* W15NiRu48 in Fmm2: r²SCAN volume 14.0 Å³ per atom
* BaTe2O6 in Cmcm: r2SCAN0 volume 14.4 Å³ per atom
* Te7O6F30 in R-3, P on Te's site: the study of a defect (r2SCAN+rVV10, against HSE06's band edges) mid-gap defect formation energy in the most favourable chemical-potential limit 2.96 eV
* Ba3Al2O6 in I4/mmm: r²SCAN density ρ 5.73 g cm⁻³, energy relative to competing phases 144 meV atom⁻¹, crystal binding energy relative to isolated atoms 5.77 eV/atom